Simulation summary

- clean α-Al2O3(0001), Si atom (in C2H7OSi; bonded to O and 2 C, and to O of the surface) of reacted SiMe3(OH) (split into C2H7OSi (on Al and O) and CH3 (on Al)), at a coverage of 0.73/nm²: PBEsol ΔSCF on r2SCAN+rVV10 geometries (remark: its lab check passed, but had no case like this; other products may be lower) core-level Si 2p3/2 binding energy (from the vacuum level of the adsorbate-free surface, calibrated to one measured line) 107.26 eV
- β-Si3N4(0001) with 6.0 Cl and 6.0 NH per nm²: HSE06 ΔSCF on r2SCAN+rVV10 geometries (remark: its lab check passed, but had no case like this) core-level Si 2p3/2 binding energy (interior line, about 5 Å deep, from the vacuum level, calibrated to one measured line) 106.94 eV, core-level N 1s binding energy (interior line, about 5 Å deep, from the vacuum level, calibrated to one measured line) 402.72 eV
- H/Si(100)-(2×1) (1 ML, one H per dimer atom), surface Si atom (bonded to H and 2 Si, and to Sn of the adsorbate; 0.1 Å above the adsorbate-free surface's top heavy atom) beside reacted Sn(NMe2)4 (split into C6H18N3Sn (on Si) and C2H6N (on Si)), at a coverage of 0.85/nm²: PBEsol ΔSCF on r2SCAN+rVV10 geometries (remark: its lab check passed, but had no case like this; other products may be lower) core-level Si 2p3/2 binding energy (from the vacuum level of the adsorbate-free surface, calibrated to one measured line) 104.23 eV, core-level Si 2p3/2 binding-energy shift (relative to the substrate's own line) 0.24 eV
- amorphous SiO2 after drying, with 1.4 free OH/nm² and exposed, strained Si centers, Si atom (in Cl3Si; bonded to 3 Cl, and to O of the surface) of reacted SiHCl3 (split into Cl3Si (on O) and H (on Si)), at a coverage of 0.69/nm²: r2SCAN ΔSCF on r2SCAN+rVV10 geometries (remark: its lab check passed, but had no case like this; one small patch, and a learned potential made the glass; the surface is metastable, as it has a lower form; other products may be lower) core-level Si 2p3/2 binding energy (from the vacuum level of the adsorbate-free surface, calibrated to one measured line) 109.32 eV, core-level Si 2p3/2 binding-energy shift (relative to the substrate's own line) 0.51 eV, initial-state part of the Si 2p3/2 shift (relative to the substrate's own line) 0.72 eV, final-state (screening) part of the Si 2p3/2 shift (relative to the substrate's own line) -0.21 eV
- clean Mo(110), Si atom (in F3Si; bonded to 3 F, and to Mo of the surface) of reacted SiF4 (split into F3Si (on Mo) and F (on Mo)), at a coverage of 0.89/nm²: RPBE ΔSCF on r2SCAN+rVV10 geometries (remark: its lab check passed, but had no case like this; other products may be lower) core-level Si 2p3/2 binding energy (from the Fermi level, calibrated to one measured line) 101.74 eV
- clean (010)-oriented NiSi surface (Pnma convention, b shorter than a and c), Si atom (in C2H6ClSi; bonded to 2 C and Cl, and to Si of the surface) of reacted SiMe2Cl2 (split into C2H6ClSi (on Ni and Si) and Cl (on Si)), at a coverage of 0.89/nm²: PBEsol ΔSCF on r2SCAN+rVV10 geometries (remark: its lab check passed, but had no case like this; the thin slab distorts; the surface is metastable, as it has a lower form; other products may be lower) core-level Si 2p3/2 binding energy (from the Fermi level, calibrated to one measured line) 100.62 eV, core-level Si 2p3/2 binding-energy shift (relative to the substrate's own line) 0.86 eV
- bare amorphous InGaZnO4, Si atom (in SiH3; bonded to 3 H, and to O of the surface; one of 2 alike) of reacted Si2H6 (split into H3OSi (with O from the slab, with no bond to the surface) and SiH3 (on O)), coverage 0.86 per nm²: HSE06 ΔSCF on r2SCAN+rVV10 geometries (remark: its lab check passed, but had no case like this; one small patch, and a learned potential made the glass; other products may be lower) core-level Si 2p3/2 binding energy (from the vacuum level of the adsorbate-free surface, calibrated to one measured line) 107.10 eV
- NiAl(110) (clean surface), Si atom (in CH3Cl2Si; bonded to C and 2 Cl, and to Ni of the surface) of reacted SiMeCl3 (split into CH3Cl2Si (on Ni) and Cl (on Al and Ni)), at a coverage of 1.08/nm²: PBEsol ΔSCF on r2SCAN+rVV10 geometries (remark: its lab check passed, but had no case like this; other products may be lower) core-level Si 2p3/2 binding energy (from the Fermi level, calibrated to one measured line) 101.07 eV
- gaseous disilazane, Si atom (bonded to 3 H and N; one of 2 alike), molecule in vacuo: HSE06 ΔSCF on r2SCAN+rVV10 geometries core-level Si 2p3/2 binding energy (from the vacuum level, calibrated to one measured line) 107.09 eV, core-level Si 2p3/2 binding-energy shift (relative to Si bonded to 4 H in gaseous SiH4) -0.01 eV
- pristine CoSi2(111) terminated by a complete Si–Co–Si triple layer, surface Si atom (bonded to 3 Co and 2 Si, and to B of the adsorbate; level with the adsorbate-free surface's top heavy atom) beside reacted B2H6 (split into B2H5 (on Co and Si) and H (on Co)), at a coverage of 0.91/nm²: r2SCAN ΔSCF on r2SCAN+rVV10 geometries (remark: its lab check passed, but had no case like this; other products may be lower) core-level Si 2p3/2 binding energy (from the Fermi level, calibrated to one measured line) 98.85 eV, core-level Si 2p3/2 binding-energy shift (relative to the substrate's own line) -0.54 eV, initial-state part of the Si 2p3/2 shift (relative to the substrate's own line) -0.52 eV, final-state (screening) part of the Si 2p3/2 shift (relative to the substrate's own line) -0.02 eV
- clean Ru(0001), Si atom (bonded to 2 Cl, and to 3 Ru of the surface) of intact adsorbed SiCl2, at a coverage of 0.99/nm²: PBEsol ΔSCF on r2SCAN+rVV10 geometries (remark: its lab check passed, but had no case like this; at best metastable, as a reacted form is lower) core-level Si 2p3/2 binding energy (from the Fermi level, calibrated to one measured line) 100.16 eV
- gaseous bis(dimethylamino)dimethylsilane (SiMe2(NMe2)2), Si atom (bonded to 2 N and 2 C), molecule in vacuo: PBEsol ΔSCF on r2SCAN+rVV10 geometries core-level Si 2p3/2 binding energy (from the vacuum level, calibrated to one measured line) 105.91 eV, core-level Si 2p3/2 binding-energy shift (relative to Si bonded to 4 H in gaseous SiH4) -1.19 eV
- H-terminated Si0.5Ge0.5(100)-(2×1) (one H per dimer atom), surface Si atom (bonded to H, Si and Ge, and to O of the adsorbate; level with the adsorbate-free surface's top heavy atom) beside reacted Hf(OMe)4 (inserted into a surface Ge-Si bond), at a coverage of 0.82/nm²: HSE06 ΔSCF on r2SCAN+rVV10 geometries (remark: its lab check passed, but had no case like this; one random arrangement of the alloy; other products may be lower) core-level Si 2p3/2 binding energy (from the vacuum level of the adsorbate-free surface, calibrated to one measured line) 105.34 eV, core-level Si 2p3/2 binding-energy shift (relative to the substrate's own line) 1.34 eV
- bare Co(0001), Si atom (in Cl2Si; bonded to 2 Cl, and to 3 Co of the surface) of reacted SiHCl3 (split into Cl2Si (on Co), H (on Co) and Cl (on Co)), coverage 1.19 per nm²: r2SCAN ΔSCF on r2SCAN+rVV10 geometries (remark: its lab check passed, but had no case like this; other products may be lower) core-level Si 2p3/2 binding energy (from the Fermi level, calibrated to one measured line) 100.36 eV